Relaxed structures from a DFT study of Ta substituting for Al at the Σ5 (310)[001] symmetric tilt grain boundary in θ-CuAl2

They can include metastable forms and reference structures, such as a clean host or a free molecule. Learned potentials proposed many of the starting structures, and made any amorphous part.

A periodic cell (Al111Cu56Ta), relaxed in r2SCAN with the first 28 atoms held:
168
Lattice="9.5995 0 0 -2.3999 9.4891 0 0 0 26.7024" pbc="T T T"
Cu 1.197 1.057 0
Cu 3.603 1.057 0
Cu 5.996 1.057 0
Cu 8.403 1.057 0
Al 0 3.394 0
Al 4.8 3.394 0
Al 2.4 5.23 0
Al 7.2 5.23 0
Al 0 6.384 0
Al 4.8 6.384 0
Al 2.4 8.301 0
Al 7.2 8.301 0
Al 0 8.804 1.514
Al 4.8 8.804 1.514
Al 2.4 2.554 1.641
Al 7.2 2.554 1.641
Cu -1.173 4.744 1.987
Cu 1.174 4.744 1.987
Cu 3.627 4.744 1.987
Cu 5.973 4.744 1.987
Cu -1.173 4.744 24.716
Cu 1.174 4.744 24.716
Cu 3.627 4.744 24.716
Cu 5.973 4.744 24.716
Al 2.4 2.554 25.062
Al 7.2 2.554 25.062
Al 0 8.804 25.188
Al 4.8 8.804 25.188
Al -0.001 0.725 2.244
Al 4.801 0.732 2.248
Al 2.396 6.945 2.275
Al 7.2 6.944 2.276
Al -0.008 3.11 3.514
Al 4.794 3.117 3.524
Al -0.003 6.297 3.631
Al 4.798 6.3 3.617
Cu -1.199 8.56 3.791
Cu 1.191 8.561 3.791
Cu 3.601 8.556 3.785
Cu 5.992 8.559 3.787
Al 2.395 1.304 4.08
Al 7.194 1.306 4.075
Al 2.392 4.488 4.218
Al 7.198 4.49 4.212
Al 2.368 6.928 5.374
Al 7.2 6.923 5.375
Al -0.009 0.594 5.454
Al 4.794 0.59 5.453
Cu 1.185 2.827 5.737
Cu 3.584 2.821 5.747
Cu 5.988 2.827 5.743
Cu 8.389 2.829 5.737
Al -0.016 5.077 6.028
Al 4.779 5.061 6
Al 4.785 8.27 6.044
Al -0.017 8.252 6.061
Al 2.377 1.173 7.301
Al 7.176 1.183 7.284
Al 2.385 4.384 7.366
Al 7.174 4.402 7.35
Cu 3.565 6.629 7.582
Cu 5.981 6.636 7.588
Cu -1.229 6.639 7.667
Cu 1.179 6.626 7.668
Al 2.358 8.87 7.846
Al 7.187 8.886 7.845
Al -0.012 2.541 7.976
Al 4.764 2.55 7.988
Al 4.767 8.219 9.147
Al -0.031 4.969 9.181
Al 4.769 5.003 9.155
Al -0.031 8.117 9.34
Cu 5.959 0.905 9.518
Cu 8.369 0.914 9.528
Cu 3.572 0.844 9.565
Cu 1.173 0.852 9.576
Al 2.358 3.094 9.74
Al 7.178 3.13 9.717
Al 2.394 6.332 9.895
Al 7.145 6.333 9.895
Al 4.777 2.447 11.117
Al -0.043 2.459 11.056
Al 2.395 8.704 11.132
Al 7.135 8.704 11.141
Cu 3.516 4.602 11.325
Cu 6.016 4.6 11.329
Cu 1.179 4.66 11.4
Cu 8.355 4.662 11.398
Ta 4.767 6.99 11.525
Al 2.38 0.637 11.842
Al 7.159 0.628 11.808
Al -0.035 6.87 11.769
Al 4.767 4.697 13.32
Al 2.373 6.123 13.258
Al 7.159 6.131 13.267
Al -0.03 1.184 13.39
Al 4.76 1.15 13.387
Al 2.542 3.13 13.371
Al 6.983 3.127 13.367
Al -0.044 3.983 13.363
Cu -1.228 8.441 13.382
Cu 1.163 8.411 13.379
Cu 3.556 8.46 13.39
Cu 5.974 8.486 13.395
Al 2.383 0.697 14.885
Al 7.15 0.735 14.888
Al -0.033 6.931 15.004
Al 4.765 6.953 14.958
Cu 1.188 4.749 15.287
Cu 3.536 4.735 15.35
Cu 8.34 4.767 15.297
Cu 5.997 4.758 15.358
Al 4.777 2.56 15.593
Al 2.37 8.77 15.618
Al 7.164 8.779 15.619
Al -0.038 2.552 15.681
Al 2.365 6.359 16.861
Al 7.179 6.373 16.873
Al 2.372 3.187 16.954
Al 7.162 3.202 16.97
Cu 1.181 0.932 17.148
Cu 3.573 0.931 17.152
Cu 5.971 0.934 17.16
Cu 8.361 0.939 17.16
Al -0.025 8.188 17.438
Al 4.773 8.191 17.425
Al -0.034 5 17.549
Al 4.771 4.983 17.574
Al -0.015 2.567 18.731
Al 4.784 2.556 18.737
Al 2.369 8.896 18.829
Al 7.176 8.899 18.821
Cu -1.22 6.663 19.088
Cu 1.177 6.652 19.083
Cu 3.577 6.663 19.075
Cu 5.974 6.663 19.078
Al 2.383 4.408 19.343
Al 2.382 1.199 19.411
Al 7.18 1.205 19.414
Al 7.186 4.418 19.353
Al 4.787 8.288 20.648
Al -0.015 5.084 20.7
Al 4.781 5.081 20.691
Al -0.011 8.289 20.652
Cu 1.193 2.838 20.967
Cu 3.59 2.833 20.968
Cu 5.994 2.838 20.972
Cu 8.39 2.835 20.966
Al -0.001 0.601 21.243
Al 4.793 0.599 21.247
Al 2.386 6.938 21.319
Al 7.187 6.939 21.321
Al 2.399 4.502 22.486
Al 7.198 4.502 22.488
Al 2.397 1.308 22.626
Al 7.195 1.308 22.623
Cu -1.197 8.563 22.913
Cu 1.194 8.562 22.915
Cu 3.603 8.56 22.912
Cu 5.992 8.564 22.911
Al 0 6.303 23.083
Al 4.799 6.301 23.079
Al -0.002 3.12 23.181
Al 4.796 3.116 23.185
Al 2.398 6.946 24.427
Al 7.196 6.948 24.425
Al 0.001 0.729 24.455
Al 4.8 0.727 24.455

A periodic cell (Al111Cu56Ta), relaxed in r2SCAN with the first 28 atoms held:
168
Lattice="9.5995 0 0 -2.3999 9.4891 0 0 0 26.7024" pbc="T T T"
Cu 1.197 1.057 0
Cu 3.603 1.057 0
Cu 5.996 1.057 0
Cu 8.403 1.057 0
Al 0 3.394 0
Al 4.8 3.394 0
Al 2.4 5.23 0
Al 7.2 5.23 0
Al 0 6.384 0
Al 4.8 6.384 0
Al 2.4 8.301 0
Al 7.2 8.301 0
Al 0 8.804 1.514
Al 4.8 8.804 1.514
Al 2.4 2.554 1.641
Al 7.2 2.554 1.641
Cu -1.173 4.744 1.987
Cu 1.174 4.744 1.987
Cu 3.627 4.744 1.987
Cu 5.973 4.744 1.987
Cu -1.173 4.744 24.716
Cu 1.174 4.744 24.716
Cu 3.627 4.744 24.716
Cu 5.973 4.744 24.716
Al 2.4 2.554 25.062
Al 7.2 2.554 25.062
Al 0 8.804 25.188
Al 4.8 8.804 25.188
Al 0.001 0.734 2.24
Al 4.799 0.733 2.241
Al 2.4 6.948 2.269
Al 7.198 6.945 2.269
Al -0.002 3.114 3.511
Al 4.796 3.114 3.515
Al -0.002 6.305 3.612
Al 4.797 6.307 3.606
Cu -1.198 8.565 3.779
Cu 1.194 8.566 3.781
Cu 3.6 8.565 3.78
Cu 5.992 8.565 3.778
Al 2.401 1.308 4.065
Al 7.197 1.306 4.071
Al 2.399 4.491 4.208
Al 7.197 4.489 4.21
Al -0.005 0.596 5.446
Al 2.385 6.938 5.356
Al 7.188 6.942 5.355
Al 4.793 0.593 5.457
Cu 1.193 2.826 5.718
Cu 3.591 2.826 5.731
Cu 5.993 2.828 5.731
Cu 8.393 2.823 5.722
Al -0.014 5.076 5.979
Al 4.785 5.077 5.983
Al -0.011 8.296 6.038
Al 4.786 8.302 6.029
Al 2.388 1.197 7.291
Al 7.185 1.196 7.296
Al 2.37 4.428 7.303
Al 7.196 4.418 7.311
Cu -1.22 6.662 7.585
Cu 1.18 6.664 7.587
Cu 3.579 6.678 7.575
Cu 5.977 6.671 7.572
Al 2.382 8.899 7.886
Al 7.176 8.889 7.867
Al -0.014 2.54 7.958
Al 4.786 2.535 7.968
Al -0.02 4.997 9.094
Al 4.776 5.013 9.056
Al -0.025 8.173 9.25
Al 4.778 8.153 9.284
Cu 1.175 0.912 9.548
Cu 8.385 0.904 9.549
Cu 3.565 0.923 9.563
Cu 5.991 0.915 9.567
Al 2.346 3.181 9.666
Al 7.21 3.175 9.671
Al 2.365 6.394 9.786
Al 7.187 6.375 9.776
Al 4.776 2.553 10.994
Al -0.022 2.53 11.113
Al 7.169 8.715 11.089
Al 2.381 8.76 11.104
Cu 3.54 4.763 11.237
Cu 6.013 4.76 11.246
Cu 1.206 4.732 11.328
Cu 8.352 4.734 11.32
Al 0 6.929 11.673
Al 2.333 0.579 11.805
Al 7.219 0.598 11.807
Al 4.763 6.887 11.757
Al 7.3 3.053 13.337
Al 2.447 6.001 13.349
Al -0.018 1.13 13.355
Al 4.762 1.24 13.354
Al 2.234 3.034 13.399
Ta 4.76 4.004 13.352
Al -0.028 4.443 13.354
Al 7.087 5.98 13.354
Cu -1.241 8.332 13.352
Cu 1.183 8.426 13.354
Cu 5.988 8.386 13.353
Cu 3.563 8.464 13.354
Al 2.328 0.569 14.908
Al 7.215 0.599 14.898
Al 4.758 6.885 14.948
Al -0.01 6.925 15.034
Cu 1.191 4.732 15.385
Cu 8.339 4.731 15.384
Cu 3.526 4.764 15.46
Cu 6.001 4.758 15.463
Al -0.031 2.528 15.597
Al 7.165 8.72 15.616
Al 2.374 8.763 15.605
Al 4.768 2.555 15.712
Al 2.353 6.388 16.921
Al 7.178 6.376 16.928
Al 2.336 3.179 17.041
Al 7.199 3.173 17.039
Cu 3.558 0.925 17.145
Cu 5.984 0.912 17.137
Cu 1.166 0.911 17.158
Cu 8.375 0.902 17.159
Al 4.776 8.152 17.42
Al -0.028 8.176 17.459
Al -0.035 4.996 17.614
Al 4.762 5.009 17.651
Al -0.023 2.538 18.747
Al 4.782 2.532 18.737
Al 2.374 8.898 18.823
Al 7.17 8.887 18.839
Cu -1.227 6.661 19.12
Cu 1.173 6.662 19.119
Cu 3.571 6.676 19.128
Cu 5.97 6.67 19.132
Al 2.378 1.195 19.413
Al 7.175 1.193 19.412
Al 2.365 4.427 19.398
Al 7.19 4.42 19.396
Al -0.023 5.073 20.725
Al 4.776 5.076 20.722
Al -0.014 8.296 20.664
Al 4.781 8.298 20.677
Cu 1.187 2.827 20.984
Cu 3.584 2.824 20.971
Cu 5.987 2.827 20.975
Cu 8.386 2.82 20.983
Al 4.792 0.592 21.246
Al -0.008 0.595 21.257
Al 2.38 6.937 21.349
Al 7.184 6.941 21.348
Al 2.396 4.492 22.494
Al 7.194 4.492 22.493
Al 2.392 1.306 22.636
Al 7.188 1.302 22.633
Cu -1.199 8.562 22.921
Cu 1.192 8.567 22.923
Cu 3.598 8.562 22.924
Cu 5.991 8.564 22.928
Al 0 6.305 23.091
Al 4.799 6.307 23.096
Al -0.005 3.116 23.191
Al 4.793 3.116 23.188
Al 2.396 6.945 24.434
Al 7.198 6.945 24.434
Al 0.003 0.732 24.461
Al 4.802 0.733 24.461

A slab (Al111Cu56Ta), relaxed in r2SCAN with the first 28 atoms held:
168
Lattice="9.5995 0 0 -2.3999 9.4891 0 0 0 38.23" pbc="T T F"
Cu -1.171 4.779 16.171
Cu 1.175 4.779 16.171
Cu 3.628 4.779 16.171
Cu 5.974 4.779 16.171
Al 2.402 2.585 16.505
Al 7.201 2.585 16.505
Al 0.002 8.845 16.641
Al 4.801 8.845 16.641
Al 0.002 6.408 18.136
Al 4.801 6.408 18.136
Cu 1.198 1.093 18.152
Cu 3.605 1.093 18.152
Cu 5.998 1.093 18.152
Cu 8.405 1.093 18.152
Al 0.002 3.423 18.158
Al 4.801 3.423 18.158
Al 2.402 5.254 18.166
Al 7.201 5.254 18.166
Al 2.402 8.339 18.163
Al 7.201 8.339 18.163
Al 0.002 8.835 19.67
Al 4.801 8.835 19.67
Al 2.402 2.576 19.808
Al 7.201 2.576 19.808
Cu -1.171 4.767 20.154
Cu 1.176 4.767 20.154
Cu 3.628 4.767 20.154
Cu 5.975 4.767 20.154
Al 2.411 0.141 6.518
Al 7.211 0.143 6.518
Al 0.01 6.917 6.592
Al 4.81 6.918 6.591
Cu -1.178 4.749 6.792
Cu 1.202 4.75 6.789
Cu 3.621 4.75 6.792
Cu 6.002 4.75 6.79
Al 2.413 8.763 7.142
Al 7.212 8.763 7.141
Al 0.011 2.618 7.185
Al 4.811 2.619 7.185
Al 2.409 3.214 8.348
Al 7.208 3.215 8.348
Al 2.413 6.342 8.288
Al 7.213 6.342 8.288
Cu 1.214 0.979 8.627
Cu 3.604 0.979 8.627
Cu 6.013 0.98 8.628
Cu 8.404 0.979 8.628
Al 0.016 5.064 9.022
Al 4.816 5.065 9.022
Al 0.01 8.248 8.977
Al 4.81 8.249 8.977
Al 0.004 2.603 10.167
Al 4.803 2.604 10.166
Al 2.41 8.93 10.275
Al 7.21 8.93 10.276
Cu -1.19 6.697 10.547
Cu 1.216 6.698 10.548
Cu 3.609 6.697 10.546
Cu 6.016 6.698 10.548
Al 2.411 4.451 10.759
Al 7.211 4.451 10.759
Al 2.406 1.225 10.88
Al 7.205 1.225 10.88
Al 0.007 5.127 12.143
Al 4.806 5.128 12.144
Al 0.007 8.323 12.115
Al 4.807 8.323 12.115
Cu 1.205 2.885 12.4
Cu 3.602 2.886 12.403
Cu 6.005 2.885 12.399
Cu 8.401 2.885 12.403
Al 0.003 0.637 12.688
Al 4.802 0.637 12.687
Al 2.411 6.974 12.778
Al 7.211 6.974 12.778
Al 2.399 4.539 13.942
Al 7.199 4.539 13.942
Al 2.402 1.35 14.064
Al 7.201 1.351 14.064
Cu -1.194 8.602 14.37
Cu 1.2 8.6 14.367
Cu 3.605 8.602 14.369
Cu 6 8.601 14.369
Al 0.002 6.338 14.539
Al 4.801 6.339 14.54
Al 0.002 3.156 14.627
Al 4.803 3.157 14.627
Al 0 0.772 15.909
Al 4.8 0.772 15.908
Al 2.401 6.984 15.891
Al 7.2 6.983 15.893
Al 0.001 0.761 20.407
Al 4.8 0.762 20.407
Al 2.398 6.973 20.429
Al 7.204 6.976 20.435
Al 0.001 3.142 21.687
Al 4.803 3.146 21.694
Al 0.004 6.327 21.783
Al 4.799 6.324 21.783
Cu 1.198 8.588 21.949
Cu 3.605 8.585 21.939
Cu -1.193 8.592 21.956
Cu 5.996 8.591 21.951
Al 2.404 1.34 22.244
Al 7.197 1.337 22.253
Al 2.403 4.528 22.382
Al 7.194 4.536 22.388
Al 2.405 6.962 23.548
Al 0.002 0.64 23.617
Al 4.803 0.624 23.62
Al 7.206 6.971 23.553
Cu 1.207 2.873 23.898
Cu 3.602 2.863 23.917
Cu 6 2.868 23.922
Cu 8.396 2.879 23.899
Al -0.002 5.113 24.19
Al 4.799 5.112 24.178
Al 0.006 8.316 24.214
Al 4.794 8.321 24.204
Al 7.203 1.221 25.446
Al 2.41 1.223 25.454
Al 2.405 4.411 25.576
Al 7.199 4.42 25.59
Cu -1.195 6.7 25.799
Cu 1.203 6.676 25.793
Cu 3.601 6.681 25.777
Cu 6 6.699 25.777
Al 2.398 8.918 26.026
Al 7.211 8.939 26.043
Al 0.005 2.61 26.126
Al 4.804 2.57 26.182
Al -0.007 5.037 27.31
Al 4.804 5.011 27.286
Al 4.806 8.255 27.393
Al 0.007 8.231 27.455
Cu 3.608 0.93 27.691
Cu 6.01 0.946 27.691
Cu 1.216 0.988 27.682
Cu 8.4 1.003 27.674
Al 2.503 3.174 27.99
Al 7.106 3.192 28.013
Al 2.398 6.475 28.027
Al 7.199 6.462 28.015
Al 0.002 2.615 29.166
Al 7.192 8.889 29.2
Al 2.425 8.881 29.315
Cu 1.196 4.814 29.519
Cu 3.604 4.846 29.46
Cu 5.989 4.869 29.48
Cu -1.207 4.831 29.553
Ta 4.81 2.373 29.665
Al 4.772 7.064 29.825
Al 0.011 6.975 29.939
Al 2.459 0.676 30.005
Al 7.158 0.764 30.021
Al 2.494 3.213 31.038
Al 7.09 3.286 31.091
Al 2.435 6.178 31.248
Al 7.122 6.378 31.167
Cu -1.209 8.544 31.41
Cu 5.997 8.613 31.391
Al 0.028 1.24 31.563
Al 0.013 3.935 31.63
Cu 1.208 8.323 31.57
Cu 3.612 8.38 31.564
Al 4.786 4.695 31.705
Al 4.751 0.95 31.845

A slab (Al111Cu56Ta), relaxed in r2SCAN with the first 28 atoms held:
168
Lattice="9.5995 0 0 -2.3999 9.4891 0 0 0 38.23" pbc="T T F"
Cu -1.171 4.779 16.171
Cu 1.175 4.779 16.171
Cu 3.628 4.779 16.171
Cu 5.974 4.779 16.171
Al 2.402 2.585 16.505
Al 7.201 2.585 16.505
Al 0.002 8.845 16.641
Al 4.801 8.845 16.641
Al 0.002 6.408 18.136
Al 4.801 6.408 18.136
Cu 1.198 1.093 18.152
Cu 3.605 1.093 18.152
Cu 5.998 1.093 18.152
Cu 8.405 1.093 18.152
Al 0.002 3.423 18.158
Al 4.801 3.423 18.158
Al 2.402 5.254 18.166
Al 7.201 5.254 18.166
Al 2.402 8.339 18.163
Al 7.201 8.339 18.163
Al 0.002 8.835 19.67
Al 4.801 8.835 19.67
Al 2.402 2.576 19.808
Al 7.201 2.576 19.808
Cu -1.171 4.767 20.154
Cu 1.176 4.767 20.154
Cu 3.628 4.767 20.154
Cu 5.975 4.767 20.154
Al 2.414 0.146 6.519
Al 7.214 0.144 6.519
Al 0.013 6.919 6.592
Al 4.815 6.919 6.592
Cu -1.175 4.75 6.791
Cu 1.205 4.751 6.791
Cu 3.624 4.751 6.794
Cu 6.005 4.751 6.79
Al 2.415 8.766 7.142
Al 7.215 8.765 7.144
Al 0.014 2.618 7.182
Al 4.812 2.619 7.184
Al 7.212 3.217 8.348
Al 2.415 6.345 8.288
Al 7.215 6.343 8.288
Al 2.411 3.217 8.35
Cu 1.216 0.981 8.63
Cu 3.606 0.981 8.629
Cu 6.016 0.982 8.629
Cu 8.406 0.982 8.629
Al 0.018 5.068 9.022
Al 4.819 5.067 9.023
Al 0.013 8.25 8.978
Al 4.813 8.251 8.978
Al 0.006 2.607 10.167
Al 4.805 2.606 10.167
Al 2.412 8.932 10.276
Al 7.211 8.933 10.279
Cu -1.188 6.7 10.548
Cu 1.219 6.7 10.548
Cu 3.612 6.699 10.548
Cu 6.018 6.7 10.548
Al 2.413 4.452 10.76
Al 7.213 4.453 10.758
Al 2.408 1.228 10.882
Al 7.207 1.228 10.881
Al 0.009 5.129 12.143
Al 4.809 5.128 12.143
Al 0.01 8.325 12.116
Al 4.809 8.326 12.115
Cu 1.206 2.887 12.401
Cu 3.603 2.887 12.405
Cu 6.006 2.887 12.399
Cu 8.402 2.888 12.404
Al 0.004 0.64 12.691
Al 4.803 0.639 12.687
Al 2.412 6.975 12.778
Al 7.212 6.975 12.779
Al 2.4 4.541 13.943
Al 7.2 4.541 13.943
Al 2.403 1.351 14.064
Al 7.202 1.352 14.064
Cu -1.194 8.604 14.37
Cu 1.201 8.6 14.369
Cu 3.606 8.603 14.369
Cu 6.001 8.601 14.368
Al 0.002 6.34 14.539
Al 4.803 6.34 14.541
Al 0.003 3.155 14.627
Al 4.804 3.157 14.627
Al -0.001 0.772 15.909
Al 4.801 0.773 15.908
Al 2.403 6.984 15.893
Al 7.201 6.985 15.893
Al -0.001 0.756 20.409
Al 4.803 0.759 20.404
Al 2.402 6.971 20.433
Al 7.201 6.975 20.43
Al 0.001 3.141 21.687
Al 4.804 3.143 21.686
Al 0 6.331 21.78
Al 4.803 6.327 21.774
Cu 1.198 8.592 21.948
Cu 3.606 8.591 21.947
Cu -1.195 8.586 21.951
Cu 5.995 8.586 21.955
Al 2.396 1.333 22.244
Al 7.201 1.334 22.242
Al 2.398 4.523 22.378
Al 7.197 4.527 22.386
Al 2.404 6.967 23.53
Al 0.004 0.612 23.64
Al 4.8 0.621 23.625
Al 7.205 6.958 23.552
Cu 1.198 2.857 23.907
Cu 3.6 2.857 23.896
Cu 6.004 2.853 23.906
Cu 8.394 2.855 23.907
Al -0.007 5.104 24.163
Al 4.804 5.105 24.154
Al -0.006 8.319 24.206
Al 4.805 8.322 24.214
Al 2.402 1.222 25.457
Al 7.202 1.217 25.476
Al 2.402 4.45 25.495
Al 7.2 4.419 25.55
Cu 3.605 6.685 25.748
Cu -1.195 6.683 25.801
Cu 1.196 6.698 25.76
Cu 5.998 6.668 25.779
Al 0.002 2.564 26.142
Al 4.795 2.564 26.13
Al 2.418 8.917 26.053
Al 7.187 8.911 26.071
Al -0.017 5.017 27.285
Al 4.806 5.027 27.277
Al 4.796 8.206 27.433
Al 0.014 8.194 27.454
Cu 1.209 0.939 27.731
Cu 3.604 0.945 27.708
Cu 6.012 0.963 27.728
Cu 8.39 0.955 27.735
Al 2.395 3.206 27.853
Al 7.194 3.204 27.938
Al 7.181 6.344 28.007
Al 2.408 6.354 27.959
Al 4.831 2.526 29.244
Al -0.034 2.563 29.217
Al 2.489 8.722 29.176
Al 7.129 8.736 29.186
Cu 3.61 4.748 29.454
Cu 1.188 4.764 29.459
Cu 5.979 4.732 29.553
Cu 8.385 4.751 29.567
Al 2.426 0.2 29.896
Al 0.009 6.888 29.874
Al 4.745 6.95 29.872
Al 7.181 0.751 30.103
Ta 2.394 2.726 30.722
Al 7.133 6.31 31.062
Al 7.203 3.242 31.265
Al 2.432 5.968 31.287
Cu 3.571 8.441 31.425
Cu 6.013 8.519 31.405
Cu 1.258 8.188 31.481
Cu -1.22 8.341 31.501
Al 4.556 1.047 31.568
Al 0.17 1.135 31.551
Al 0.131 3.927 31.657
Al 4.668 3.898 31.668

A slab (Al111Cu56Ta), relaxed in r2SCAN with the first 28 atoms held:
168
Lattice="9.5995 0 0 -2.3999 9.4891 0 0 0 38.23" pbc="T T F"
Cu -1.171 4.779 16.171
Cu 1.175 4.779 16.171
Cu 3.628 4.779 16.171
Cu 5.974 4.779 16.171
Al 2.402 2.585 16.505
Al 7.201 2.585 16.505
Al 0.002 8.845 16.641
Al 4.801 8.845 16.641
Al 0.002 6.408 18.136
Al 4.801 6.408 18.136
Cu 1.198 1.093 18.152
Cu 3.605 1.093 18.152
Cu 5.998 1.093 18.152
Cu 8.405 1.093 18.152
Al 0.002 3.423 18.158
Al 4.801 3.423 18.158
Al 2.402 5.254 18.166
Al 7.201 5.254 18.166
Al 2.402 8.339 18.163
Al 7.201 8.339 18.163
Al 0.002 8.835 19.67
Al 4.801 8.835 19.67
Al 2.402 2.576 19.808
Al 7.201 2.576 19.808
Cu -1.171 4.767 20.154
Cu 1.176 4.767 20.154
Cu 3.628 4.767 20.154
Cu 5.975 4.767 20.154
Al 7.149 2.098 6.317
Al 3.264 9.327 6.497
Al -0.21 6.8 6.606
Al 4.904 6.834 6.605
Al 0.517 9.34 6.554
Cu 8.339 4.551 6.747
Al 4.521 2.41 6.807
Cu 5.936 4.455 6.836
Cu 1.192 4.843 6.824
Cu 3.545 4.811 6.799
Al 0.099 2.603 7.122
Al 7.313 8.682 7.094
Ta 2.374 7.184 7.955
Al 2.419 3.216 8.335
Al 7.166 6.209 8.273
Cu 1.26 0.931 8.533
Cu 8.426 0.956 8.5
Cu 6.032 1.068 8.639
Cu 3.663 0.921 8.657
Al 7.24 3.286 8.664
Al 4.61 5.218 8.944
Al 4.812 8.259 8.895
Al 0.113 5.134 8.976
Al -0.039 8.199 8.987
Al 0.049 2.589 10.127
Al 4.787 2.69 10.132
Al 7.186 8.929 10.212
Al 2.429 8.957 10.318
Cu 1.204 6.714 10.549
Cu 3.567 6.745 10.544
Cu 5.989 6.715 10.531
Cu -1.215 6.68 10.565
Al 2.397 4.472 10.732
Al 2.417 1.218 10.852
Al 7.204 1.26 10.852
Al 7.187 4.531 10.928
Al 4.755 5.158 12.134
Al -0.005 8.313 12.123
Al 4.788 8.331 12.107
Al 0.029 5.134 12.155
Cu 1.204 2.876 12.381
Cu 3.595 2.887 12.386
Cu 5.99 2.896 12.423
Cu 8.41 2.876 12.396
Al 0.003 0.622 12.628
Al 4.799 0.659 12.721
Al 2.4 6.985 12.788
Al 7.187 6.963 12.784
Al 2.396 4.538 13.932
Al 7.2 4.53 13.953
Al 2.39 1.351 14.053
Al 7.202 1.361 14.065
Cu 5.994 8.613 14.346
Cu -1.203 8.604 14.355
Cu 1.194 8.608 14.379
Cu 3.601 8.611 14.377
Al 0 6.342 14.547
Al 4.798 6.344 14.538
Al 0.007 3.156 14.624
Al 4.795 3.158 14.629
Al -0.005 0.769 15.908
Al 4.795 0.772 15.914
Al 2.397 6.984 15.895
Al 7.195 6.985 15.882
Al 4.799 0.746 20.409
Al 0.001 0.751 20.407
Al 2.399 6.973 20.435
Al 7.2 6.97 20.435
Al 0.006 3.141 21.678
Al 4.806 3.139 21.676
Al 0.003 6.32 21.795
Al 4.801 6.321 21.79
Cu -1.194 8.581 21.954
Cu 1.198 8.58 21.959
Cu 3.607 8.581 21.956
Cu 5.999 8.582 21.955
Al 2.404 1.326 22.244
Al 7.203 1.329 22.242
Al 2.401 4.531 22.381
Al 7.201 4.532 22.381
Al 0.005 0.617 23.631
Al 4.805 0.618 23.63
Al 2.409 6.954 23.565
Al 7.208 6.956 23.565
Cu 1.208 2.86 23.893
Cu 3.604 2.864 23.892
Cu 6.008 2.861 23.894
Cu 8.404 2.864 23.893
Al 0.008 5.108 24.186
Al 4.807 5.11 24.183
Al 0.005 8.3 24.218
Al 4.805 8.3 24.217
Al 2.41 1.22 25.434
Al 7.21 1.221 25.435
Al 2.408 4.426 25.534
Al 7.208 4.427 25.536
Cu -1.188 6.676 25.813
Cu 1.21 6.676 25.811
Cu 3.611 6.676 25.814
Cu 6.009 6.677 25.809
Al 0.009 2.603 26.123
Al 4.807 2.603 26.123
Al 2.41 8.916 26.051
Al 7.21 8.915 26.052
Al 0.012 5.015 27.339
Al 4.811 5.014 27.339
Al 0.014 8.231 27.451
Al 4.814 8.231 27.453
Cu 1.216 0.978 27.672
Cu 3.608 0.979 27.671
Cu 6.016 0.979 27.673
Cu 8.407 0.979 27.671
Al 2.409 3.212 27.942
Al 7.208 3.213 27.944
Al 2.408 6.379 28.048
Al 7.208 6.379 28.048
Al 0.009 2.527 29.247
Al 4.808 2.527 29.248
Al 2.413 8.839 29.192
Al 7.213 8.838 29.192
Cu -1.186 4.749 29.589
Cu 1.205 4.749 29.587
Cu 3.614 4.749 29.589
Cu 6.004 4.75 29.588
Al 2.411 0.631 29.932
Al 7.21 0.631 29.934
Al 0.007 6.984 29.865
Al 4.808 6.984 29.867
Al 2.408 6.389 31.03
Al 7.208 6.388 31.032
Al 2.414 3.051 31.088
Al 7.213 3.053 31.088
Cu -1.202 8.521 31.422
Cu 1.219 8.52 31.421
Cu 3.598 8.522 31.423
Cu 6.019 8.52 31.422
Al 0.007 1.199 31.632
Al 4.805 1.199 31.634
Al 0.014 3.915 31.704
Al 4.814 3.916 31.704
